DFT results

| crystal | case | theory | hole mass (harmonic mean over directions) [m_e] |
|---|---|---|---|
| InGe2SbS5 | sheet | DFT-r2SCAN | 0.680 |